Simulation summary

Task: estimate the GGA-PBEsol result for Lu2BiO2 [I4/mmm].
Answer: formation energy from the elements -2.68 eV per atom

Q: What does rVV10 give for C16H11ISe [P1]?
A: The formation energy from the elements is -0.03 eV per atom.

Q: What does PET-OMat-S (machine-learned potential) give for RbCoS2 [R-3m]?
A: The formation energy from the elements is -0.58 eV per atom.

Q: What does PET-OMat-S (machine-learned potential) give for Ti2CoSb [P21/m]?
A: The formation energy from the elements is -0.40 eV per atom.

Task: estimate the GGA-PBEsol result for Cs2Eu2AsSb [P4mm].
Answer: formation energy from the elements -0.80 eV per atom

Q: What does GGA-PBEsol give for Nb3Ni4 [I4/mmm]?
A: The formation energy from the elements is -0.21 eV per atom.

Q: What does LDA give for CuAl3As2S2 [P-4m2]?
A: The formation energy from the elements is -0.67 eV per atom.

Q: What does GGA-PBEsol give for BaSr2Cd3O6 [C2]?
A: The formation energy from the elements is -1.85 eV per atom.

Task: estimate the HSE result for MgZn2HgSe4 [I-4].
Answer: formation energy from the elements -0.86 eV per atom

Task: estimate the PET-MAD-S 1.6+D3(BJ) (machine-learned potential) result for C6H8Br4Hg2N2 [P-1].
Answer: formation energy from the elements -0.27 eV per atom

Q: What does LDA give for Pd8Al [I4/mmm] (remark: doubtful: it includes the strain energy of another functional's geometry)?
A: The formation energy from the elements is -0.31 eV per atom.

Task: estimate the r²SCAN result for Ca2RuAsO6 [C2/m].
Answer: formation energy from the elements -2.11 eV per atom

Q: What does r²SCAN give for Nb2TaC2 [C2/c]?
A: The formation energy from the elements is -0.69 eV per atom.

Q: What does HSE give for AgInGeS4 [I-4]?
A: The formation energy from the elements is -0.48 eV per atom.

Task: estimate the LDA result for In5GaAl2N4As4 [Pm] (remark: doubtful: it includes the strain energy of another functional's geometry).
Answer: formation energy from the elements -0.30 eV per atom

Q: What does GGA-PBEsol give for Cs2HgSe2 [C2/m]?
A: The formation energy from the elements is -0.85 eV per atom.

Q: What does LDA give for Li2TlAsI6 [R-3] (remark: doubtful: it includes the strain energy of another functional's geometry)?
A: The formation energy from the elements is -0.97 eV per atom.

Task: estimate the MS1 result for VGaF3 [Pm-3m] (remark: doubtful: it includes the strain energy of another functional's geometry).
Answer: formation energy from the elements -2.23 eV per atom

Q: What does r²SCAN give for W2CoPt4Cu [P4/mmm]?
A: The formation energy from the elements is 0.04 eV per atom.

Q: What does BLYP give for molybdenum dioxide (MoO2) [C2/m] (remark: doubtful: it includes the strain energy of another functional's geometry)?
A: The formation energy from the elements is -1.91 eV per atom.
Experiment gives MoO2 (monoclinic, P21/c) a formation enthalpy of -587.3 kJ/mol (298 K).

Task: estimate the vdW-DF-cx result for RbBrF2 [R-3m].
Answer: formation energy from the elements -2.01 eV per atom

Q: What does r²SCAN give for MoRuGe [P-6m2]?
A: The formation energy from the elements is -0.14 eV per atom.

Q: What does PET-OMAD-S (machine-learned potential) give for Rh3Ir5 [I-4m2]?
A: The formation energy from the elements is -0.02 eV per atom.

Q: What does rev-vdW-DF2 give for Pb2ZnO2Cl2 [C2/m]?
A: The formation energy from the elements is -1.41 eV per atom.

Task: estimate the MACE-MPA-0+D3(BJ) (machine-learned potential) result for Zn2CdO3 [Cmc21].
Answer: formation energy from the elements -1.44 eV per atom

Q: What does SevenNet-l3i5+D3(BJ) (machine-learned potential) give for TiSHBr [R3m]?
A: The formation energy from the elements is -1.15 eV per atom.

Q: What does rev-vdW-DF2 give for GaSb3S3Te3 [Pm]?
A: The formation energy from the elements is -0.24 eV per atom.

Task: estimate the r²SCAN result for Co3Ge [P63/mmc].
Answer: formation energy from the elements 0.04 eV per atom

Q: What does SOGGA11 give for NaCuNiSe2 [Cm] (remark: doubtful: it includes the strain energy of another functional's geometry)?
A: The formation energy from the elements is -0.43 eV per atom.

Task: estimate the AM05 result for potassium hexafluorobromate (KBrF6) [R-3m].
Answer: formation energy from the elements -1.58 eV per atom

Task: estimate the SevenNet-0 (machine-learned potential) result for YbZnSbF [P4/nmm] (remark: doubtful: it relaxed to a cell whose proportions differ from the given one's by over 8%).
Answer: formation energy from the elements -1.82 eV per atom

Q: What does LDA give for Mg2ZrCu [I4/mmm] (remark: doubtful: it includes the strain energy of another functional's geometry)?
A: The formation energy from the elements is -0.08 eV per atom.